Relaxed structures from a DFT study of Fe on Zn's site at the Se core of the 30° Shockley partial in ZnSe (F-43m)

They can include metastable forms and reference structures, such as a clean host or a free molecule. Learned potentials proposed many of the starting structures, and made any amorphous part.

The defect in the dipole's cell (FeSe288Zn287, charge +2, net moment 4 μB), relaxed in r2SCAN:
576
Lattice="21.4935 -19.6491 0.9503 20.2659 19.6491 -1.1305 0 0 16.0278" pbc="T T T"
Zn 27.236 10.254 -0.509
Se 27.24 12.696 -0.466
Se 22.658 6.137 -0.35
Zn 17.987 6.914 -0.352
Zn 24.95 6.977 -0.408
Se 17.98 9.372 -0.381
Se 24.935 9.42 -0.423
Zn 13.329 10.175 -0.449
Zn 20.294 10.203 -0.374
Se 13.359 12.649 -0.44
Zn 15.689 13.455 -0.364
Zn 22.626 13.495 -0.376
Zn 22.721 3.691 -0.27
Se 20.315 12.658 -0.349
Se 22.672 15.947 -0.304
Zn 18.078 16.755 -0.265
Se 25.249 -0.418 -0.067
Zn 20.639 0.413 -0.074
Zn 27.494 0.467 -0.092
Se 11.589 -0.72 -0.006
Se 18.361 -0.425 -0.043
Zn 13.815 0.362 -0.024
Se 23.123 -3.678 0.1
Zn 18.489 -2.871 0.108
Zn 25.432 -2.875 0.121
Se 16.196 -3.717 0.195
Se 30.208 -3.624 0.229
Zn 16.245 -6.163 0.26
Zn 30.189 -6.126 0.316
Se 13.95 -7.019 0.391
Fe 11.601 -3.011 0.406
Zn 9.293 -6.195 0.566
Zn 32.561 -2.917 0.574
Se 9.303 -3.726 0.664
Se 37.238 -3.728 0.663
Zn 4.713 -2.853 0.778
Se 39.698 -0.432 0.807
Se 4.798 -0.401 0.897
Se 32.773 -0.421 0.861
Zn 9.446 0.362 0.872
Zn 37.417 0.408 0.86
Zn 2.519 0.438 0.959
Se 37.579 2.857 1.065
Se 9.818 2.781 1.235
Zn 5.075 3.709 1.16
Zn 33.08 3.788 1.208
Se 33.062 6.204 1.282
Zn 7.487 6.943 1.325
Zn 30.746 0.667 1.406
Se 30.751 3.033 1.455
Zn 12.19 3.549 1.541
Se 12.159 6.037 1.501
Zn 28.406 7.027 1.465
Se 28.403 9.456 1.482
Se 26.125 6.163 1.591
Zn 14.479 6.881 1.597
Se 14.49 9.353 1.562
Se 21.464 9.397 1.627
Zn 16.811 10.178 1.619
Zn 23.769 10.231 1.588
Se 16.841 12.642 1.64
Se 23.781 12.678 1.617
Zn 26.087 13.512 1.557
Se 16.942 2.843 1.706
Se 23.894 2.862 1.743
Zn 19.246 3.67 1.736
Zn 26.157 3.727 1.663
Se 19.176 6.12 1.658
Zn 21.481 6.947 1.652
Zn 19.161 13.471 1.659
Se 19.216 15.929 1.731
Zn 21.535 16.777 1.713
Se 21.797 -0.417 1.946
Se 28.709 -0.405 1.938
Zn 17.181 0.404 1.935
Zn 24.074 0.42 1.921
Se 14.904 -0.433 2.018
Se 24.23 -16.761 2.093
Zn 19.633 -15.948 2.133
Se 19.641 -3.687 2.123
Se 26.64 -3.666 2.146
Zn 21.942 -2.868 2.094
Se 19.697 -13.497 2.213
Se 26.641 -13.484 2.192
Zn 22.016 -12.668 2.181
Se 22.039 -10.213 2.212
Zn 24.358 -9.398 2.214
Se 24.354 -6.937 2.19
Zn 19.704 -6.137 2.196
Zn 26.674 -6.138 2.228
Zn 15.034 -2.87 2.177
Zn 28.965 -2.892 2.19
Zn 15.124 -12.665 2.309
Se 29.01 -10.234 2.281
Zn 17.422 -9.406 2.268
Se 17.398 -6.96 2.265
Se 31.357 -6.954 2.338
Se 15.112 -10.233 2.362
Zn 31.338 -9.44 2.381
Zn 12.771 -6.219 2.384
Se 12.743 -3.769 2.377
Zn 10.456 -9.407 2.499
Zn 33.694 -6.185 2.509
Se 10.448 -6.97 2.558
Se 33.741 -3.704 2.58
Zn 36.094 -2.909 2.67
Zn 8.144 -2.832 2.726
Se 5.852 -3.694 2.757
Se 8.227 -0.406 2.836
Zn 40.852 0.416 2.824
Se 36.242 -0.442 2.851
Zn 5.967 0.439 2.896
Zn 33.997 0.457 2.887
Se 1.378 -0.414 2.955
Zn 36.475 3.708 3.083
Se 6.244 2.883 3.152
Se 34.149 2.884 3.191
Zn 8.624 3.613 3.241
Se 8.654 6.093 3.323
Zn 31.906 7.018 3.303
Se 11.005 9.368 3.447
Zn 29.551 3.826 3.475
Se 29.585 6.236 3.456
Zn 10.989 6.885 3.485
Zn 27.233 10.255 3.499
Se 27.237 12.692 3.542
Se 13.428 2.8 3.593
Se 15.679 6.102 3.613
Zn 24.949 6.975 3.599
Se 17.985 9.38 3.626
Se 24.934 9.417 3.584
Zn 13.329 10.176 3.557
Zn 20.298 10.207 3.633
Se 13.359 12.65 3.567
Zn 15.689 13.456 3.644
Zn 22.629 13.498 3.631
Se 27.33 2.893 3.672
Zn 15.735 3.645 3.689
Zn 22.718 3.689 3.737
Se 22.657 6.135 3.657
Zn 17.994 6.923 3.655
Se 20.317 12.662 3.657
Se 22.677 15.949 3.701
Zn 18.08 16.755 3.745
Se 11.499 -0.555 3.79
Se 20.43 2.855 3.756
Se 25.248 -0.417 3.944
Zn 20.617 0.411 3.931
Zn 27.493 0.468 3.917
Se 18.332 -0.42 3.957
Zn 13.675 0.367 4.024
Se 20.761 -16.78 4.128
Zn 23.085 -15.939 4.103
Se 23.122 -3.678 4.112
Zn 18.459 -2.865 4.113
Zn 25.431 -2.875 4.13
Se 23.163 -13.484 4.179
Zn 18.562 -12.67 4.227
Zn 25.488 -12.666 4.195
Se 25.523 -10.204 4.22
Zn 20.882 -9.4 4.219
Se 20.865 -6.946 4.203
Se 27.864 -6.929 4.242
Zn 23.177 -6.136 4.189
Se 16.16 -3.693 4.195
Se 30.209 -3.624 4.236
Se 16.245 -13.499 4.302
Se 18.568 -10.221 4.267
Zn 27.851 -9.405 4.274
Zn 16.227 -6.139 4.264
Zn 30.19 -6.126 4.322
Zn 13.946 -9.417 4.369
Se 13.928 -6.98 4.387
Se 11.624 -10.202 4.487
Zn 11.566 -2.836 4.455
Zn 9.281 -6.152 4.584
Zn 32.561 -2.917 4.581
Se 9.285 -3.721 4.666
Se 37.239 -3.727 4.671
Zn 4.722 -2.851 4.783
Se 39.7 -0.433 4.822
Se 4.816 -0.398 4.891
Se 32.773 -0.421 4.868
Zn 9.583 0.357 4.922
Zn 37.418 0.407 4.87
Zn 2.536 0.436 4.963
Se 37.581 2.855 5.073
Zn 5.082 3.707 5.156
Zn 33.081 3.793 5.215
Se 9.814 2.813 5.261
Se 33.062 6.211 5.289
Zn 7.493 6.94 5.315
Zn 30.747 0.671 5.412
Se 30.752 3.036 5.462
Zn 12.175 3.575 5.536
Se 12.162 6.061 5.51
Zn 28.404 7.028 5.473
Se 28.402 9.455 5.489
Se 26.124 6.162 5.599
Zn 14.483 6.892 5.603
Se 14.494 9.363 5.569
Se 21.465 9.399 5.634
Zn 16.815 10.183 5.626
Zn 23.77 10.233 5.594
Se 16.845 12.647 5.647
Se 23.782 12.68 5.624
Zn 26.087 13.52 5.558
Se 16.943 2.848 5.716
Zn 19.244 3.672 5.746
Zn 26.154 3.726 5.671
Se 19.178 6.123 5.666
Zn 21.482 6.949 5.659
Zn 19.166 13.475 5.666
Se 19.224 15.933 5.739
Zn 21.546 16.779 5.72
Se 23.89 2.861 5.751
Se 28.712 -0.405 5.944
Zn 17.152 0.404 5.941
Zn 24.06 0.418 5.928
Se 14.88 -0.425 6.021
Se 21.778 -0.417 5.953
Se 24.236 -16.762 6.096
Zn 19.635 -15.949 6.142
Se 19.623 -3.68 6.127
Zn 21.928 -2.867 6.1
Se 19.699 -13.498 6.22
Se 26.645 -13.484 6.194
Zn 22.018 -12.669 6.189
Se 22.041 -10.214 6.219
Zn 24.36 -9.399 6.221
Se 24.357 -6.938 6.197
Zn 19.692 -6.131 6.203
Zn 26.675 -6.138 6.234
Se 26.642 -3.666 6.152
Zn 14.987 -2.863 6.198
Zn 28.966 -2.892 6.196
Zn 15.119 -12.645 6.315
Se 29.012 -10.234 6.282
Zn 17.414 -9.392 6.274
Se 31.358 -6.953 6.344
Se 17.382 -6.946 6.269
Se 15.1 -10.208 6.368
Zn 31.339 -9.44 6.385
Zn 12.757 -6.164 6.394
Se 12.725 -3.742 6.392
Zn 10.453 -9.398 6.505
Zn 33.695 -6.184 6.516
Se 10.445 -6.967 6.561
Se 33.741 -3.704 6.587
Zn 36.095 -2.909 6.678
Zn 8.164 -2.837 6.694
Se 5.856 -3.687 6.766
Se 8.245 -0.398 6.829
Zn 40.868 0.415 6.834
Se 36.24 -0.442 6.859
Zn 5.987 0.444 6.889
Zn 33.996 0.458 6.893
Se 1.4 -0.412 6.967
Zn 36.475 3.709 7.087
Se 6.242 2.89 7.156
Se 34.15 2.885 7.196
Zn 8.611 3.652 7.234
Se 8.65 6.122 7.33
Zn 31.906 7.023 7.31
Zn 29.551 3.827 7.481
Se 29.585 6.238 7.462
Zn 10.989 6.898 7.491
Se 11.006 9.379 7.456
Zn 27.231 10.256 7.504
Se 27.233 12.692 7.547
Se 13.421 2.816 7.593
Se 15.68 6.107 7.62
Zn 24.947 6.975 7.606
Se 17.986 9.382 7.633
Se 24.932 9.417 7.591
Zn 13.332 10.18 7.565
Zn 20.299 10.209 7.64
Se 13.361 12.654 7.575
Zn 22.633 13.501 7.637
Se 27.33 2.893 7.678
Zn 15.729 3.65 7.692
Zn 22.714 3.687 7.746
Se 22.655 6.133 7.665
Zn 17.995 6.925 7.662
Se 20.321 12.664 7.665
Zn 15.692 13.458 7.651
Se 22.687 15.953 7.712
Se 20.425 2.853 7.765
Zn 18.084 16.755 7.751
Se 25.248 -0.419 7.945
Zn 20.595 0.408 7.94
Zn 27.493 0.468 7.921
Se 11.505 -0.55 7.956
Se 18.305 -0.416 7.973
Zn 13.67 0.387 8.016
Se 20.768 -16.781 8.135
Zn 23.092 -15.942 8.107
Se 23.12 -3.679 8.112
Zn 18.448 -2.862 8.124
Zn 25.429 -2.876 8.134
Se 23.167 -13.487 8.186
Zn 18.562 -12.67 8.231
Zn 25.493 -12.669 8.2
Se 25.526 -10.207 8.226
Zn 20.883 -9.401 8.223
Se 20.864 -6.947 8.203
Se 27.865 -6.93 8.248
Zn 23.176 -6.137 8.192
Se 16.15 -3.684 8.211
Se 30.209 -3.624 8.243
Se 16.245 -13.497 8.301
Se 18.568 -10.221 8.266
Zn 27.852 -9.405 8.276
Zn 16.213 -6.129 8.275
Zn 30.191 -6.126 8.328
Zn 13.937 -9.388 8.381
Se 13.907 -6.949 8.406
Zn 11.568 -2.865 8.432
Se 11.622 -10.197 8.493
Zn 9.277 -6.154 8.578
Zn 32.562 -2.917 8.588
Se 9.281 -3.726 8.663
Se 37.242 -3.726 8.678
Zn 4.734 -2.848 8.787
Se 39.702 -0.432 8.825
Se 4.86 -0.393 8.909
Se 32.772 -0.42 8.874
Zn 9.538 0.411 8.875
Zn 37.42 0.408 8.875
Zn 2.568 0.432 8.977
Se 37.582 2.856 9.076
Zn 5.083 3.705 9.161
Zn 33.08 3.791 9.221
Se 9.789 2.846 9.261
Se 33.062 6.208 9.293
Zn 7.487 6.956 9.322
Zn 30.745 0.669 9.417
Se 30.751 3.035 9.468
Zn 12.157 3.58 9.524
Se 12.159 6.063 9.519
Zn 28.405 7.029 9.479
Se 28.403 9.457 9.495
Se 26.124 6.163 9.605
Zn 14.482 6.89 9.61
Se 14.494 9.361 9.578
Se 21.464 9.397 9.642
Zn 16.815 10.182 9.633
Zn 23.769 10.233 9.6
Se 23.784 12.682 9.632
Zn 26.09 13.521 9.562
Se 16.93 2.84 9.723
Zn 26.155 3.726 9.677
Se 19.173 6.117 9.674
Zn 21.478 6.946 9.666
Se 16.846 12.646 9.655
Zn 19.166 13.474 9.673
Se 19.226 15.932 9.746
Zn 21.548 16.777 9.727
Se 23.892 2.861 9.757
Zn 19.236 3.665 9.754
Se 21.789 -0.42 9.947
Se 28.71 -0.406 9.949
Zn 24.068 0.418 9.929
Zn 17.122 0.398 9.968
Se 24.24 -16.763 10.105
Zn 19.637 -15.949 10.146
Se 19.632 -3.687 10.125
Zn 21.934 -2.87 10.103
Se 14.831 -0.429 10.06
Se 19.7 -13.498 10.224
Se 26.646 -13.485 10.204
Zn 22.019 -12.67 10.194
Se 22.042 -10.214 10.223
Zn 24.361 -9.4 10.227
Se 24.356 -6.938 10.202
Zn 19.697 -6.137 10.204
Zn 26.676 -6.14 10.24
Se 26.641 -3.667 10.157
Zn 14.988 -2.867 10.217
Zn 28.966 -2.893 10.202
Zn 15.12 -12.653 10.315
Se 29.01 -10.223 10.291
Zn 17.418 -9.4 10.275
Se 17.389 -6.955 10.264
Se 15.105 -10.218 10.36
Zn 31.34 -9.435 10.394
Se 31.358 -6.949 10.353
Zn 12.742 -6.133 10.423
Zn 10.455 -9.397 10.511
Zn 33.695 -6.183 10.523
Se 12.697 -3.69 10.454
Se 10.441 -6.963 10.566
Se 33.741 -3.702 10.593
Zn 8.185 -2.866 10.69
Zn 36.095 -2.908 10.684
Se 5.867 -3.681 10.778
Se 8.329 -0.411 10.846
Zn 40.867 0.416 10.836
Se 36.24 -0.441 10.863
Zn 6.035 0.437 10.916
Zn 33.996 0.457 10.899
Se 1.399 -0.413 10.964
Zn 36.475 3.707 11.092
Se 6.244 2.886 11.166
Se 34.149 2.884 11.202
Zn 8.596 3.681 11.237
Se 8.645 6.139 11.339
Zn 31.905 7.015 11.315
Zn 29.551 3.825 11.488
Se 29.584 6.235 11.469
Zn 10.989 6.898 11.501
Se 11.005 9.378 11.465
Zn 27.23 10.251 11.509
Se 13.387 2.783 11.598
Se 15.668 6.087 11.628
Zn 24.947 6.974 11.612
Se 17.982 9.374 11.64
Se 24.931 9.416 11.597
Zn 13.332 10.18 11.572
Zn 20.295 10.204 11.646
Se 13.36 12.653 11.582
Se 27.232 12.689 11.555
Zn 22.631 13.498 11.644
Se 27.33 2.892 11.685
Zn 15.713 3.626 11.699
Se 22.655 6.134 11.671
Zn 17.986 6.915 11.668
Se 20.319 12.66 11.672
Zn 15.691 13.457 11.658
Se 22.687 15.951 11.72
Se 20.429 2.852 11.77
Zn 22.717 3.688 11.751
Zn 18.081 16.755 11.756
Zn 20.625 0.409 11.935
Zn 27.493 0.467 11.928
Se 18.344 -0.429 11.955
Se 25.248 -0.419 11.951
Se 20.768 -16.78 12.141
Zn 23.093 -15.942 12.114
Se 23.123 -3.68 12.118
Zn 18.467 -2.874 12.126
Zn 25.432 -2.876 12.14
Zn 13.674 0.376 12.065
Se 23.166 -13.487 12.193
Zn 18.562 -12.673 12.236
Zn 25.492 -12.668 12.207
Se 25.525 -10.206 12.234
Zn 20.883 -9.403 12.228
Se 20.866 -6.949 12.208
Zn 23.178 -6.138 12.198
Se 16.172 -3.711 12.204
Se 30.208 -3.623 12.25
Se 16.245 -13.5 12.305
Se 18.569 -10.224 12.271
Zn 27.851 -9.405 12.288
Se 27.864 -6.929 12.257
Zn 16.233 -6.155 12.276
Zn 30.19 -6.125 12.337
Zn 13.946 -9.424 12.375
Se 13.928 -6.986 12.388
Se 11.623 -10.206 12.497
Zn 11.574 -2.934 12.504
Zn 9.278 -6.173 12.585
Zn 32.561 -2.917 12.595
Se 9.28 -3.736 12.685
Se 37.24 -3.726 12.684
Zn 4.734 -2.85 12.797
Se 39.7 -0.432 12.827
Se 4.848 -0.395 12.903
Se 32.773 -0.421 12.881
Zn 9.376 0.441 12.906
Zn 37.418 0.408 12.88
Se 11.585 -0.559 12.965
Zn 2.555 0.433 12.973
Se 37.581 2.856 13.083
Zn 5.081 3.705 13.173
Zn 33.08 3.788 13.228
Se 9.765 2.851 13.26
Se 33.062 6.205 13.301
Zn 7.486 6.948 13.343
Zn 30.745 0.668 13.425
Se 30.751 3.034 13.475
Zn 12.151 3.564 13.543
Se 12.154 6.047 13.527
Zn 28.404 7.022 13.486
Se 28.399 9.45 13.501
Se 26.123 6.161 13.612
Zn 14.477 6.882 13.617
Se 14.491 9.353 13.584
Se 21.463 9.397 13.649
Zn 16.811 10.177 13.64
Zn 23.768 10.231 13.608
Se 23.781 12.679 13.64
Zn 26.086 13.511 13.57
Se 16.941 2.836 13.726
Zn 26.156 3.725 13.684
Se 19.174 6.119 13.68
Zn 21.48 6.947 13.672
Se 16.842 12.642 13.661
Zn 19.163 13.472 13.679
Zn 21.539 16.778 13.731
Se 23.893 2.86 13.763
Zn 19.244 3.67 13.758
Se 19.219 15.93 13.751
Zn 24.071 0.418 13.938
Se 14.971 -0.464 14.027
Se 21.792 -0.418 13.957
Se 28.709 -0.406 13.957
Zn 17.23 0.402 13.96
Se 24.238 -16.764 14.113
Se 19.641 -3.689 14.133
Zn 21.942 -2.868 14.11
Zn 19.635 -15.949 14.153
Se 19.698 -13.498 14.232
Se 26.644 -13.487 14.212
Zn 22.017 -12.669 14.2
Se 22.04 -10.214 14.231
Zn 24.359 -9.399 14.235
Se 24.355 -6.938 14.21
Zn 19.703 -6.14 14.212
Zn 26.675 -6.139 14.248
Se 26.641 -3.667 14.165
Zn 15.054 -2.9 14.222
Zn 28.965 -2.893 14.21
Zn 15.122 -12.662 14.322
Se 29.009 -10.229 14.303
Zn 17.421 -9.409 14.283
Se 17.396 -6.963 14.274
Se 15.107 -10.228 14.367
Zn 31.338 -9.438 14.403
Se 31.356 -6.951 14.36
Zn 12.781 -6.277 14.426
Zn 10.452 -9.422 14.519
Zn 33.694 -6.184 14.53
Se 12.771 -3.837 14.463
Se 10.445 -6.986 14.57
Se 33.74 -3.703 14.601
Zn 36.094 -2.909 14.691
Zn 8.159 -2.85 14.69
Se 5.861 -3.691 14.792
Zn 40.86 0.416 14.84
Se 8.209 -0.41 14.875
Se 36.24 -0.441 14.87
Zn 5.941 0.449 14.944
Zn 33.995 0.456 14.906
Se 1.39 -0.412 14.964
Zn 36.475 3.706 15.1
Se 6.233 2.887 15.182
Se 34.149 2.883 15.21
Zn 8.601 3.648 15.273
Zn 31.905 7.01 15.324
Se 8.646 6.114 15.355
Zn 29.551 3.823 15.496
Se 29.583 6.233 15.476
Zn 10.986 6.888 15.512
Se 11.004 9.369 15.471
Se 13.407 2.762 15.602
Se 15.67 6.085 15.633
Se 27.33 2.892 15.693
Zn 15.726 3.626 15.705
Se 20.433 2.855 15.776
Se 20.764 -16.78 16.148
Zn 23.088 -15.94 16.121
Se 23.163 -13.485 16.2
Zn 18.561 -12.673 16.245
Zn 25.489 -12.668 16.215
Se 25.523 -10.206 16.242
Zn 20.883 -9.402 16.237
Se 20.866 -6.948 16.219
Zn 23.178 -6.136 16.207
Se 16.244 -13.502 16.315
Se 18.568 -10.224 16.283
Zn 27.85 -9.406 16.298
Se 27.863 -6.93 16.265
Zn 13.955 -9.453 16.393
Se 11.624 -10.211 16.508
